Compound & Symmetry & System & Functional & Remark & Result \\
\hline
K2OsO2Cl4 & I4/mmm & Br substituting for Cl, 1 in 16 & DFT-r2SCAN & - & ΔE_sub 0.4 eV \\
V2Ru & Cmcm & - & MS1 & doubtful: it includes the strain energy of another functional's geometry & enthalpy of formation -0.4 eV/atom \\
Au6Ag5Ge(001) surface & Immm & 18.3 Å thick film & DFT-r2SCAN & - & specific surface energy 1.0 J m-2 \\
BaNi2Ge & P63/mmc & - & DFT-r2SCAN & - & unit cell dimension a 4.133 Å; unit cell dimension c 11.09 Å \\
NaGaO2(110) surface & I-42d & 7.3 Å thick film & DFT-HSE06 & - & calculated direct band gap 4.067 eV \\
Mn2Fe9Co & P-6m2 & Ru-on-Fe substitution (site 1 of 5), 3.7% Ru-doped & DFT-r2SCAN & not the ground state & mean density of states in a window of roughly ±0.4 eV centred on EF 0.952 states/eV per atom; spin polarization near the Fermi level -64.46 %; net spin magnetic moment per cell 101.1 μB; maximum site-projected spin moment 3.551 μB \\
NbFeCo4 & F-43m & neutral Co vacancy, 24-atom cell & DFT-r2SCAN & - & mean density of states in a window of roughly ±0.4 eV centred on EF 0.991 states/eV per atom; spin polarization near the Fermi level -56.78 %; net spin magnetic moment per cell 31.31 μB; maximum site-projected spin moment 2.931 μB \\
La4Fe3CoSn4N4 & I-42m & - & DFT-HSE06 & - & calculated band gap 0.0 eV \\
TaNb2ReS8 & Imm2 & P-on-S substitution (site 3 of 4), 1 out of 16 & rVV10 & - & mean density of states in a window of roughly ±0.4 eV centred on EF 0.417 states/eV per atom \\
Rh2CuSi & Fm-3m & Ru substituting for Rh, 1 in 16 & DFT-PBEsol & - & mean density of states in a window of roughly ±0.4 eV centred on EF 0.547 states/eV per atom \\
AlVO4 & Pnc2 & neutral vacancy on the O sublattice (next to 1 Al and 1 V), 24 atoms/cell & DD-RSH-CAM & - & calculated largest energy gap near the Fermi level 3.879 eV; calculated occupied-unoccupied gap 3.879 eV; net spin magnetic moment per cell 2 μB; maximum site-projected spin moment 1.020 μB \\
CdHg3Zn2S6 & Cm & neutral vacancy on the Hg sublattice (site 1 of 3), 36-atom cell, μi = μi(pure element) & DFT-PBEsol & - & E_f 2.4 eV \\
L10 VIr & - & Mg-on-vanadium substitution, 1 out of 16 & PBEsol+DMFT & - & maximum PM-phase persistent d-shell moment 0.340 μB; largest equal-time local magnetic moment of any d shell 1.882 μB \\
ZrTaC2 & P4/nmm & (100) surface, 4.8 Å film & DFT-PBEsol & - & mean density of states in a window of roughly ±0.2 eV centred on EF 0.474 states/eV per atom \\
Mg3WO6 & P21/c & (001) surface, 11.3 Å film & rev-vdW-DF2 & - & calculated band gap 3.0 eV \\
La3Co3Sb & P63/m & Ge substituting for Sb, 1 in 4 & DFT-r2SCAN & doubtful: the cells may differ in a second way, such as a distortion that only some of them made, so their differences needn't come from the stated change & mean density of states in a window of roughly ±0.4 eV centred on EF 0.817 states/eV per atom; spin polarization near the Fermi level -32.04 %; net spin magnetic moment per cell 11.17 μB; maximum site-projected spin moment 1.688 μB \\
Na2PdH6 & Fm-3m & - & PET-OMat-S (machine-learned potential) & - & enthalpy of formation -0.2 eV/atom \\
Zr5Te6 & P-3m1 & - & DFT-r2SCAN & - & enthalpy of formation -1.0 eV/atom \\
LaRu2Zn2C & P4/mmm & Si substituting for C, 1 in 4 & DFT-r2SCAN & - & ΔE_sub -0.3 eV \\
UOSe & P4/nmm & neutral Se vacancy, 24-atom cell & DFT-HSE06 & doubtful & mean density of states in a window of roughly ±0.4 eV centred on EF 0.135 states/eV per atom; spin polarization near the Fermi level 96.56 % \\
MnPbTeO6 & P312 & - & DFT-HSE06 & not the ground state & enthalpy of formation -1.3 eV/atom \\
MoIr4Cu3Al4(100) surface & C2 & 4.1 Å thick film & DFT-HSE06 & - & mean density of states in a window of roughly ±0.2 eV centred on EF 0.429 states/eV per atom \\
In2AlSb3 & Pmmn & - & r2SCAN-L & - & mean density of states in a window of roughly ±0.4 eV centred on EF 0.320 states/eV per atom \\
IrNiCuAl(110) surface & F-43m & 6.2 Å thick film & DFT-HSE06 & doubtful: the cell's symmetry or starting geometry may have kept it from a lower structure & vacuum work function 4.9 eV \\
Au3Ag & I4/mmm & - & DFT-HSE06 & - & calculated band gap 0.0 eV \\
Pt8In & I4/mmm & (100) surface, 4.2 Å film & DFT-PBEsol & - & specific surface energy 2.4 J m-2 \\
YScIn2N4(100) surface & I-4m2 & 4.7 Å thick film & PET-OMAD-S (machine-learned potential) & - & specific surface energy 0.9 J m-2 \\
Pt2Si & I4/mmm & Pb substituting for Pt, 1 in 16 & optB86b-vdW & - & mean density of states in a window of roughly ±0.4 eV centred on EF 0.367 states/eV per atom \\
Ti2MnPt2PdAl2 & P-4m2 & neutral antisite Al on the Ti sublattice, 32 atoms/cell & DFT-HSE06 & - & mean density of states in a window of roughly ±0.4 eV centred on EF 0.323 states/eV per atom \\
ScHfPtPd & F-43m & neutral vacancy on the Sc sublattice, 32-atom cell, μi = μi(pure element) & DFT-HSE06 & doubtful: it includes the strain energy of another functional's geometry & E_f 2.1 eV \\
SrZn2Sn2 & P21/m & (010) surface, 9.0 Å film & v2-sregTM & - & mean density of states in a window of roughly ±0.2 eV centred on EF 0.312 states/eV per atom \\
β-MgMoO4 & C2/m & Zn substituting for Mo (site 2 of 2), 1 in 4 & BLYP & doubtful: it includes the strain energy of another functional's geometry & ΔE_sub 10.4 eV \\